[Mn(C2H6O7P2)(H2O)4]⁺(aq) (octahedral, quintet, ligand bound by 2 phosphoryl O, protonated at alcohol O and phosphoryl O ×2; ligand, in any protonation state: 1-hydroxyethane-1,1-diphosphonate) was studied in ωB97M-V/SMD//B3LYP-D4 with no outer waters, where its intrinsic atomic orbital charge on Mn equals 1.73 e, its intrinsic atomic orbital charge on the 1-hydroxyethane-1,1-diphosphonate ligand equals -1.24 e, its mean intrinsic atomic orbital charge per water ligand equals 0.13 e, its intrinsic atomic orbital charge on the most positive H equals 0.456 e and its spin population on Mn equals 3.83.